Calculated properties

crystal & symmetry & method & result \\
\hline
Fe$_3$V(PO$_4$)$_4$ & Pm, #6 & HSE & calculated smallest valence-to-conduction band separation at the same k-point 2.49 eV \\
monoclinic SiP2O7 & P21/c & r²SCAN & calculated smallest valence-to-conduction band separation at the same k-point 7.22 eV \\
C$_{17}$H$_{12}$N$_6$O$_3$S$_2$ & C2/c, #15 & r2SCAN+rVV10 & calculated smallest valence-to-conduction band separation at the same k-point 3.08 eV \\
TlPb2BrF4 & P4/mmm & HSE & calculated smallest valence-to-conduction band separation at the same k-point 3.88 eV; calculated E$_{gap}$ with SO coupling 3.50 eV; calculated spin-orbit-corrected direct band-gap energy 3.60 eV \\
Cs$_2$Sr(CO$_3$)$_2$ & R-3m, #166 & HSE & calculated smallest valence-to-conduction band separation at the same k-point 6.13 eV; calculated E$_{gap}$ with SO coupling 6.13 eV \\
USnSe$_3$ & P2$_1$/m, #11 & HSE & calculated smallest valence-to-conduction band separation at the same k-point 1.17 eV \\
Na4Al3Ge3O12Br & P-43n & HSE & calculated smallest valence-to-conduction band separation at the same k-point 5.47 eV; calculated E$_{gap}$ with SO coupling 5.33 eV; calculated spin-orbit-corrected direct band-gap energy 5.33 eV \\
Cs3IO5 & Cmcm & GW (G0W0 from r2SCAN) & calculated smallest valence-to-conduction band separation at the same k-point 5.06 eV; VBM quasiparticle weight Z 0.76; spectral weight of the quasiparticle peak at the CBM 0.82; calculated E$_{gap}$ with SO coupling 5.07 eV; calculated spin-orbit-corrected direct band-gap energy 5.07 eV \\
RbZnP & P-6m2 & HSE & calculated smallest valence-to-conduction band separation at the same k-point 1.54 eV; calculated E$_{gap}$ with SO coupling 1.45 eV \\
ZrTiIr$_2$Bi$_2$ & Pm, #6 & r²SCAN & calculated smallest valence-to-conduction band separation at the same k-point 0.74 eV; calculated E$_{gap}$ with SO coupling 0.64 eV \\
Ag2AlGeS4 & I-4 & HSE & calculated smallest valence-to-conduction band separation at the same k-point 0.85 eV \\
PtIr$_2$(NH$_3$)$_{10}$Cl$_{10}$ & C2/m, #12 & HSE & calculated smallest valence-to-conduction band separation at the same k-point 1.88 eV; calculated E$_{gap}$ with SO coupling 1.67 eV; calculated spin-orbit-corrected direct band-gap energy 1.67 eV \\